DFT results

HSE06 predicts that Y6Ca2BaO12 (space group P-6) has a BTE-calculated a-axis lattice thermal conductivity κ_L at T = 300 K at the HSE06 level of 2.02 W/mK, a lattice thermal conductivity along the b axis at 300 K from the Boltzmann transport equation with HSE06 of 2.02 W/mK, a BTE-predicted c-direction phonon thermal conductivity κ_ph at 300 K in HSE06 of 5.01 W/mK, a mean free path above which phonons carry half of the heat at 300 K (Boltzmann transport, HSE06) of 10.9 nm, a mean phonon thermal conductivity κ_ph at 300 K for isotopically pure material (Boltzmann transport, HSE06) of 3.02 W/mK and a fraction of the scattering of heat-carrying phonons arising from four-phonon (4ph) processes in an HSE06 Boltzmann transport calculation at 300 K of 7.6 %. Experiment gives ZnSe (F-43m) a thermal conductivity of 18 W/(m K) (300 K, CVD material). Boltzmann equation in the hybrid HSE06 gives ZnSe (space group P6_3mc) a ratio of maximum to minimum directional lattice thermal conductivity at 300 K from the Boltzmann transport equation with HSE06 of 1.27, a lattice contribution to the thermal conductivity at 300 K, minimized over direction (Boltzmann equation, HSE06 hybrid functional) of 12.21 W/mK, an average frequency-normalised phonon broadening at 300 K at the HSE06 level of 0.9 % and an average lattice thermal conductivity at 300 K from the Boltzmann transport equation (HSE06) of 14.43 W/mK. r2SCAN predicts that Al5As3S3 (space group Cm) has a density of 3.06 g/cm³, a ΔE vs. competing phases of 34 meV per atom and an E_coh per atom of 4.09 eV per atom. r2SCAN gives Cd4CsAs3(001) (space group P4/mmm) an ionization potential (IP) of 2.03 eV. r2SCAN gives corundum-type Mg4Ta2O9 (space group P-3c1) an average electron effective mass of 1.42 m0. AMSET without the carriers' screening of phonons (r2SCAN's bands fitted to HSE06's, with spin-orbit coupling) gives SnS (space group Pnma) a polar optical phonon (POP) fraction of intrinsic electron scattering at 600 K of 95 %, an n-type power factor anisotropy at 600 K (AMSET, best-axis peak over worst-axis value at the same doping) of 4.6, a peak n-type thermoelectric power factor S²σ at 600 K along the most favorable axis, from AMSET of 39.4 μW/(cm K²), an electron conductivity σ_n at 600 K (10¹⁹ electrons/cm³, AMSET) of 142 S/cm and an electron drift mobility μ computed using AMSET at a carrier density of 10¹⁹ cm⁻³ and 600 K of 88 cm2/V·s. As measured, PdS (P42/m) has a band gap of 1.6 eV (approximate, n-type). HSE06 gives PdS (space group P4_2/mmc) a computed electronic band gap of 0.98 eV. AMSET without the carriers' screening of phonons (r2SCAN's bands fitted to HSE06's, with spin-orbit coupling) gives SbS2 (space group P21) an n-type carrier mobility at 600 K computed with AMSET of 16 cm2/V·s, a (S²σ)_max (n-type, T = 600 K, AMSET) of 14.6 μW/(cm K²), an AMSET-predicted Seebeck coefficient α at 600 K for 10¹⁹ cm⁻³ electron doping of -426 uV/K, a maximum n-type thermoelectric figure of merit at 600 K for an assumed κ_L of 0.60, an electron mobility μ_e at 600 K along the second-highest-mobility axis (AMSET) of 10 cm2/V·s and an electron POP scattering rate at 600 K (undoped crystal) of 189.2 per ps. r2SCAN+rVV10 predicts that SnCdSrSe4 (space group Ama2) has a formation energy per atom of -1.08 eV per atom. r2SCAN, for the best-conducting or the mean polarisation predicts that Y5Ge6 (space group Cmmm) (remark: above a zero of ε1 at 1.54 eV that is too damped to count) has an energy of the lowest-lying plasmon mode for the most conducting or the mean polarization of 15.20 eV. r2SCAN predicts that TaInS2 (space group P-6m2) has a magnetic moment of 0.00 μB per atom. HSEsol predicts that HgMgSe2 (space group Pmn2_1) has a magnetic moment of 0.00 μB per atom.